DFT results

[GGA-PBEsol] InAlO3 in C2/m: shear modulus (Hill average) = 66.25 GPa, Young's modulus (Hill average) = 174.2 GPa, Poisson's ratio (Hill average) = 0.314, longitudinal speed of sound in a polycrystal = 6.764 km/s, transverse speed of sound in a polycrystal = 3.519 km/s
[MACE-MPA-0 (machine-learned potential)] ordered Al0.25In0.75N in P-43m: shear modulus (Hill average) = 58.35 GPa, Young's modulus (Hill average) = 152.7 GPa, energy of mixing from InN and AlN in the F-43m structure = 24.46 meV/atom, Poisson's ratio (Hill average) = 0.309, Vickers hardness (empirical estimate) = 8.810 GPa, longitudinal speed of sound in a polycrystal = 5.873 km/s
[PET-OMAD-S (machine-learned potential)] LiAg2 in P-3m1: shear modulus (Hill average) = 29.73 GPa, Young's modulus (Hill average) = 77.91 GPa, elastic constant C11 = 134.2 GPa, elastic constant C12 = 58.88 GPa, elastic constant C13 = 28.61 GPa, elastic constant C33 = 121.4 GPa
[SevenNet-l3i5 (machine-learned potential)] Co3Pd in Imm2: shear modulus (Hill average) = 58.87 GPa, Young's modulus (Hill average) = 159.0 GPa, Poisson's ratio (Hill average) = 0.350, longitudinal speed of sound in a polycrystal = 5.169 km/s, transverse speed of sound in a polycrystal = 2.482 km/s, elastic Debye temperature = 359.9 K
[GGA-PBEsol] zinc blende GaP in F-43m: shear modulus (Hill average) = 53.17 GPa, Young's modulus (Hill average) = 131.9 GPa, elastic constant C44 = 67.60 GPa, transverse speed of sound in a polycrystal = 3.573 km/s, elastic Debye temperature = 434.1 K; vs experimental value: shear modulus 56 GPa (polycrystal, 298 K), Young's modulus 139 GPa (polycrystal, 298 K), C44 70.3 GPa (zincblende, 300 K), transverse speed of sound 3.75 km/s, Debye temperature 446 K (sphalerite)
[PBE+D3(BJ)] Sr2HfZrO6 in P4/mmm: shear modulus (Hill average) = 96.22 GPa, Young's modulus (Hill average) = 240.8 GPa, elastic constant C11 = 283.0 GPa, elastic constant C12 = 128.4 GPa, elastic constant C13 = 72.56 GPa, elastic constant C33 = 339.2 GPa
[PET-OMat-S (machine-learned potential)] Ti5VC6 in C2/m: shear modulus (Hill average) = 175.8 GPa, Young's modulus (Hill average) = 428.5 GPa, Poisson's ratio (Hill average) = 0.218, longitudinal speed of sound in a polycrystal = 9.854 km/s, transverse speed of sound in a polycrystal = 5.914 km/s, elastic Debye temperature = 904.9 K
[GGA-PBEsol] Li3InCo2O6 in C2/m: shear modulus (Hill average) = 57.56 GPa, Young's modulus (Hill average) = 150.2 GPa, highest zone-centre vibration of the computed cell = 577.3 cm⁻¹, energy of mixing from LiCoO2 and LiInO2 in the R-3m structure = 62.23 meV/atom, Poisson's ratio (Hill average) = 0.305, longitudinal speed of sound in a polycrystal = 6.150 km/s
[PET-OMat-S (machine-learned potential)] Y2Ni2BiSb in R3m: shear modulus (Hill average) = 55.06 GPa, Young's modulus (Hill average) = 135.3 GPa, elastic constant C11 = 155.2 GPa, elastic constant C12 = 44.68 GPa, elastic constant C13 = 50.63 GPa, elastic constant C33 = 145.0 GPa
[GGA-PBE] ordered In0.5Ga0.5N in P-4m2: shear modulus (Hill average) = 71.60 GPa, Young's modulus (Hill average) = 183.9 GPa, energy of mixing from GaN and InN in the F-43m structure = 48.01 meV/atom, Poisson's ratio (Hill average) = 0.284, longitudinal speed of sound in a polycrystal = 6.097 km/s, transverse speed of sound in a polycrystal = 3.348 km/s
[SevenNet-l3i5+D3(BJ) (machine-learned potential)] Ca2TiMnO6 in P4/mmm: shear modulus (Hill average) = 93.52 GPa, Young's modulus (Hill average) = 236.6 GPa, elastic constant C11 = 297.1 GPa, elastic constant C12 = 114.7 GPa, elastic constant C13 = 96.31 GPa, elastic constant C33 = 300.1 GPa
[GGA-PBE] Cd3F2Br4 in I4/mmm: shear modulus (Hill average) = 9.10 GPa, Young's modulus (Hill average) = 24.48 GPa, elastic constant C11 = 39.44 GPa, elastic constant C12 = 18.99 GPa, elastic constant C13 = 10.47 GPa
[PET-OMat-S (machine-learned potential)] TaVNbWO8 in Imm2: shear modulus (Hill average) = 73.41 GPa, Young's modulus (Hill average) = 194.5 GPa, highest zone-centre vibration of the computed cell = 767.1 cm⁻¹
[EAM (force field)] CoPtPdNi in P4mm: shear modulus (Hill average) = 60.29 GPa, Young's modulus (Hill average) = 164.0 GPa, elastic constant C11 = 291.6 GPa, elastic constant C12 = 128.4 GPa, elastic constant C13 = 174.3 GPa, elastic constant C33 = 225.5 GPa
[PET-OMat-S (machine-learned potential)] ordered MoAs0.5P0.5 in Pmc2_1: shear modulus (Hill average) = 82.40 GPa, Young's modulus (Hill average) = 213.4 GPa
[GFN1-xTB (tight binding)] Ti8C3N in C222: shear modulus (Hill average) = 72.93 GPa, Young's modulus (Hill average) = 195.8 GPa, highest zone-centre vibration of the computed cell = 512.4 cm⁻¹, energy of mixing from Ti2N and Ti2C in the I41/amd structure = -9.037 meV/atom